(0001)-oriented α-Al2O3 with its surface hydroxylated to 15.3 bridging OH per nm², N atom (bonded to 2 C and Ga; accepting an H bond from O; one of 3 alike) of intact adsorbed Ga(NMe2)3, coverage 0.73 per nm² by HSE06 ΔSCF on r²SCAN+rVV10 geometries (remark: not checked against measurements) => core-level N 1s binding-energy shift (relative to N bonded to 2 C and Ga in gaseous Ga(NMe2)3) -1.26 eV
hydroxylated monoclinic HfO2(-111), with 2.3 terminal OH and 2.3 bridging OH per nm², N atom (bonded to 2 C and Hf; one of 4 alike) of intact adsorbed Hf(NEt2)4, coverage 0.57 per nm² by r²SCAN ΔSCF on r²SCAN+rVV10 geometries (remark: not checked against measurements; at best metastable, as a reacted form is lower) => N 1s BE shift from N bonded to 2 C and Hf in gas-phase TDEAH precursor -0.58 eV, initial-state part of the N 1s shift (relative to N bonded to 2 C and Hf in gaseous Hf(NEt2)4) 0.22 eV, final-state (screening) part of the N 1s shift (relative to N bonded to 2 C and Hf in gaseous Hf(NEt2)4) -0.80 eV
amorphous ZrO2 between TiN(001) electrodes with 5.2 more O per nm², N atom (bonded to 6 Ti at 2.07 to 2.15 Å; 3.0 Å from the defect's centre; 2.2 Å into the electrode from the electrode's other outer plane) at O on N's site (4.3 Å into the electrode from the electrode's outer plane) in a stack by r²SCAN ΔSCF (remark: atoms' shifts narrowly missed their lab check; one small model of the interface) => N 1s core-level shift relative to the same atom in the defect-free structure 0.13 eV
SiO2 on the polar faces of GaN, N atom (bonded to 1 Si at 1.85 Å and 3 Ga at 1.94 to 2.00 Å; bonded to the added Si; 1.4 Å into the GaN from the interface at the Ga face (0001) of GaN) at a Ga dangling bond (backed by three N) with Si in place of the Ga (charge 0; 0.6 Å into the GaN from the interface at the Ga face (0001) of GaN) in a stack by HSE06 ΔSCF (remark: atoms' shifts narrowly missed their lab check; one small model of the interface) => N 1s BE shift (reference: mean line position inside defect-free GaN) -0.29 eV